First-principles data

We ran r²SCAN on F$_{6}$IrSr (space group R$\bar{3}$) and found that its electron density-of-states effective mass is 6.2 m_e, its conduction-band effective DOS at 300 K is 3.9e+20 per cm³, its separation between the lowest conduction band and the next one of the same spin is 2.89 eV, its energy of the opposite-spin conduction band minimum above the CBM is 2.72 eV, its effective mass (holes) is 14 m_e and its valence-band density-of-states effective mass is 18 m_e.
We ran r²SCAN on TiHg2Cd (space group P4/mmm) and found that its mean atoms-in-molecules (AIM) basin volume for Ti is 12.9 Å³, its mean atoms-in-molecules (AIM) basin volume for Hg is 24.2 Å³ and its mean atoms-in-molecules (AIM) basin volume for Cd is 19.2 Å³.
When MgAu14Ge (space group Amm2) is calculated with r²SCAN, the average Mg Bader charge is 1.65 e, the average Au Bader charge is -0.13 e and the average Ge Bader charge is 0.24 e.
When O$_{8}$RbRu$_{2}$ (space group R$\bar{3}$m) is calculated with r²SCAN, the Ru magnetic moment is 0.20 μ_B.
We ran r²SCAN on Cs$_{2}$O$_{4}$PaRb (space group P2/m) and found that its E(VB) − E(VB−1) is 0.63 eV.
We ran r²SCAN on In$_{2}$ScY$_{3}$ (space group Cmmm) and found that its 5p-projected electron count per In site in the occupied bands is 2.5 and its normalized first moment of the occupied In 5p projected density of states about E$_{F}$ is -1.63 eV.
When LiAg3Cl6 (space group Cmmm) is calculated with r²SCAN, the mean atoms-in-molecules (AIM) basin volume for Li is 4.9 Å³, the mean atoms-in-molecules (AIM) basin volume for Ag is 19.1 Å³ and the mean atoms-in-molecules (AIM) basin volume for Cl is 29.6 Å³.
When Ba$_{2}$Ca$_{3}$Zn$_{2}$ (space group Cmmm) is calculated with r²SCAN, the density of electronic states at ε$_{F}$ is 0.99 per eV per atom.
We ran r²SCAN on Cu$_{3}$Te$_{2}$ (space group P$\bar{4}$2$_{1}$m) and found that its ε$_{2}$^inter(0.5 eV) is 15, its ε$_{2}$^inter(0.75 eV) is 18, its ε$_{2}$^inter(1 eV) is 18, its ε$_{2}$^inter(1.25 eV) is 13, its ε$_{2}$^inter(1.5 eV) is 7.2 and its ε$_{2}$^inter(2 eV) is 3.9.
When Ba$_{2}$O$_{6}$RuSc (space group Fm$\bar{3}$m) is calculated with r²SCAN, the splitting between the top valence band and the next same-spin band is 0.29 eV.
When Hg2Nb2O7 (space group Fd-3m) is calculated with r²SCAN, the bulk modulus B$_{0}$ is 168 GPa.
We ran r2SCAN shifted to the HSE06 gap+SOC on Cs2PbGeBr6 (space group Fm-3m) and found that its direct optical absorption coefficient α at λ = 589 nm is 9.8 per μm and its photovoltaic efficiency limit of a 0.5 μm film from direct optical transitions is 20.0 %.
We ran r²SCAN on Au$_{3}$Cu$_{2}$Zn$_{2}$ (space group C2/m) and found that its ε$_{2}$^inter(0.5 eV) is 63, its ε$_{2}$^inter(0.75 eV) is 44, its ε$_{2}$^inter(1 eV) is 31, its ε$_{2}$^inter(1.25 eV) is 20, its ε$_{2}$^inter(1.5 eV) is 15 and its ε$_{2}$^inter(2 eV) is 8.4.
We ran r2SCAN+U on GeMoO$_{4}$ (space group I4$_{1}$md) and found that its electron eff. mass (ab plane) is 0.73 m_e and its electron effective mass m$_{e}$* along the c direction is 2.0 m_e.
We ran r²SCAN on BiGa$_{4}$Zn (space group C2/m) and found that its DOS at the Fermi level (SOC included) is 0.22 per eV per atom.
When Ag$_{2}$HgO$_{2}$ (space group P4$_{3}$2$_{1}$2) is calculated with r²SCAN, the electron density-of-states effective mass is 1.2 m_e, the conduction-band effective DOS at 300 K is 3.3e+19 per cm³, the energy of the next conduction band above the lowest one is 1.65 eV, the effective mass (holes) is 2.9 m_e, the valence-band density-of-states effective mass is 3.5 m_e and the effective density of states at the valence band edge at 300 K is 1.6e+20 per cm³.
When C$_{2}$H$_{7}$Cl$_{2}$MnNO$_{2}$ (space group C2/c) is calculated with r2SCAN+U+rVV10, the b-axis hole effective mass is 7.8 m_e.
We ran r²SCAN on Ba8EuB6N12 (space group Pm-3m) and found that its net magnetic moment μ is 0.26 μ_B/atom.
We ran r²SCAN on Pd8Ga2Se (space group C2/m) and found that its 4d-projected electron count per Pd site in the occupied bands is 9.3, its normalized first moment of the occupied Pd 4d projected density of states about E$_{F}$ is -2.80 eV, its 4s-projected electron count per Ga site in the occupied bands is 1.2, its normalized first moment of the occupied Ga 4s projected density of states about E$_{F}$ is -7.21 eV, its 4p-projected electron count per Ga site in the occupied bands is 2.0 and its normalized first moment of the occupied Ga 4p projected density of states about E$_{F}$ is -3.86 eV.
We ran r²SCAN on LaN$_{6}$Ti$_{4}$ (space group Cmcm) and found that its lanthanum 5d density of states at the Fermi energy per eV per lanthanum atom is 0.083, its lanthanum 4f density of states at the Fermi energy per eV per lanthanum atom is 0.065, its titanium 3d density of states at the Fermi energy per eV per titanium atom is 0.45 and its nitrogen 2p density of states at the Fermi energy per eV per nitrogen atom is 0.060.
We ran r2SCAN+U+rVV10 on KNiRuCl6 (space group P312) and found that its ΔE$_{hull}$ is 35 meV/atom and its density is 3.01 g/cm^3.
We ran r²SCAN on CoIr$_{3}$La$_{2}$P$_{4}$ (space group P$\bar{4}$m2) (remark: metallic, and in good metals electrons carry most of the heat) and found that its bulk-to-shear modulus ratio is 2.11, its longitudinal speed of sound is 5.14 km/s, its transverse wave speed c$_{T}$ is 2.77 km/s, its mean sound speed is 3.09 km/s, its characteristic Debye temperature Θ is 359 K and its minimum lattice thermal conductivity is 0.91 W/m·K.
When M-type O$_{4}$TaY is calculated with r2SCAN shifted to the HSE06 gap, the long-wavelength index of refraction is 2.03, the electronic contribution to the dielectric constant is 4.14, the 589 nm refractive index is 2.07, the birefringence in the long-wavelength limit is 0.090, the refractive-index anisotropy at 589 nm is 0.097 and the Abbe number (ν$_{d}$) is 43.
When YIrGa3 (space group Pm-3m) is calculated with r²SCAN, the V$_{zz}$(Y) is 7.66 ×10²¹ V/m² and the η$_{Q}$(Y) is 0.00.